Li14P2N6O3 (space group P-3), -1.2% biaxial strain in the (0001) plane by PET-OMat-S (machine-learned potential) => strain energy per atom 1.533 meV/atom, half-trace of the in-plane stress tensor (compression negative) -2.358 GPa
orthorhombic Lu2RhCuGe4 (space group Amm2), -3% uniaxial strain along [010], other dimensions held by MACE-MPA-0 (machine-learned potential) => strain energy per atom 4.553 meV/atom, uniaxial stress (+ tensile, − compressive) -2.889 GPa
tetragonal Hf3NbO8 (space group P-4m2), -2.25% biaxial strain in the (001) plane, other dimensions held by PBEsol => strain energy per atom 23.66 meV/atom, half-trace of the in-plane stress tensor (compression negative) -16.16 GPa
trigonal Co4Pd3Ni3 (space group P3m1), -1% uniaxial strain along [11-20] by SevenNet-l3i5 (machine-learned potential) => strain energy per atom 0.791 meV/atom, uniaxial stress (+ tensile, − compressive) -2.084 GPa
tetragonal Na3GaI4 (space group I4/mmm), +3% uniaxial strain along [110], other dimensions held by PBEsol => strain energy per atom 2.352 meV/atom, uniaxial stress (+ tensile, − compressive) 0.810 GPa
tetragonal ordered In0.6Ga0.4As0.6Sb0.4 (space group I-4m2), -1.6% uniaxial strain along [100] by PBEsol => strain energy per atom 1.742 meV/atom, uniaxial stress (+ tensile, − compressive) -1.223 GPa
rhombohedral FeCo5Pd (space group R3m), -2.4% uniaxial strain along [11-20], other dimensions held by PET-OMat-S (machine-learned potential) => strain energy per atom 6.673 meV/atom, uniaxial stress (+ tensile, − compressive) -7.749 GPa
triclinic Co4FePtNi12 (space group P-1), -1% uniaxial strain along [100] by EAM (force field) => strain energy per atom 0.696 meV/atom, uniaxial stress (+ tensile, − compressive) -2.011 GPa
hexagonal Ba2TlPCl2 (space group P-6m2), +4.5% biaxial strain in the (0001) plane by r2SCAN => strain energy per atom 23.64 meV/atom, half-trace of the in-plane stress tensor (compression negative) 2.423 GPa
CuAgB2Se4 (space group I-4), +1.5% biaxial strain in the (001) plane, other dimensions held by r2SCAN => strain energy per atom 4.665 meV/atom, half-trace of the in-plane stress tensor (compression negative) 2.749 GPa
rhombohedral RbYIn2Br6 (space group R3), +0.8% biaxial strain in the (10-10) plane by SevenNet-l3i5 (machine-learned potential) => strain energy per atom 0.044 meV/atom, half-trace of the in-plane stress tensor (compression negative) 0.019 GPa
monoclinic MgCd2Te3 (space group C2), +3% shear strain between [100] and [010] by PET-MAD-S 1.6 (machine-learned potential) => strain energy per atom 1.500 meV/atom, τ 0.507 GPa
hexagonal SrNiO3 (space group P63/mmc), +1.6% biaxial strain in the (11-20) plane by PBEsol => strain energy per atom 4.265 meV/atom, half-trace of the in-plane stress tensor (compression negative) 3.558 GPa
orthorhombic ordered InTe0.5Se0.5 (space group Fmmm), -0.75% biaxial strain in the (010) plane by MACE-MPA-0 (machine-learned potential) => strain energy per atom 0.630 meV/atom, half-trace of the in-plane stress tensor (compression negative) -0.428 GPa
orthorhombic Pd5AuBi4 (space group Immm), +1.5% shear strain between [010] and [001] by PET-OMAD-S (machine-learned potential) => strain energy per atom 0.190 meV/atom, τ 0.225 GPa
triclinic ordered Ag2Si0.5Ge0.5S3 (space group P1), +2% uniaxial strain along [100] by MACE-MPA-0 (machine-learned potential) => strain energy per atom 1.086 meV/atom, uniaxial stress (+ tensile, − compressive) 0.784 GPa
cubic MnAgCuAl (space group F-43m), +2% biaxial strain in the (001) plane, other dimensions held by MACE-MPA-0 (machine-learned potential) => strain energy per atom 7.909 meV/atom, half-trace of the in-plane stress tensor (compression negative) 4.075 GPa
trigonal Fe2Si (space group P-3m1), +1% biaxial strain in the (0001) plane, other dimensions held by MACE-MPA-0 (machine-learned potential) => strain energy per atom 3.512 meV/atom, half-trace of the in-plane stress tensor (compression negative) 4.966 GPa
tetragonal Ru2Al3 (space group I4/mmm), -0.75% uniaxial strain along [100] by SevenNet-l3i5 (machine-learned potential) => strain energy per atom 0.204 meV/atom, uniaxial stress (+ tensile, − compressive) -0.626 GPa
Co7Ag (space group P-6m2), +1.2% uniaxial strain along [11-20] by MACE-MPA-0 (machine-learned potential) => strain energy per atom 1.006 meV/atom, uniaxial stress (+ tensile, − compressive) 2.223 GPa
tetragonal Pb4HgTe5 (space group I4/mmm), -1% biaxial strain in the (001) plane by r2SCAN => strain energy per atom 2.478 meV/atom, half-trace of the in-plane stress tensor (compression negative) -1.075 GPa
La2PbI2 (space group R-3m), +0.5% biaxial strain in the (001) plane by PET-OMat-S+D3(BJ) (machine-learned potential) => strain energy per atom 0.220 meV/atom, half-trace of the in-plane stress tensor (compression negative) 0.179 GPa
orthorhombic ordered Nb3Al0.5Ga0.5C (space group Amm2), +1% biaxial strain in the (010) plane by PET-OMat-S (machine-learned potential) => strain energy per atom 2.116 meV/atom, half-trace of the in-plane stress tensor (compression negative) 2.218 GPa
monoclinic K2Ti4O9 (space group C2/m), +2.4% uniaxial strain along [010] by SevenNet-l3i5 (machine-learned potential) => strain energy per atom 3.710 meV/atom, uniaxial stress (+ tensile, − compressive) 3.596 GPa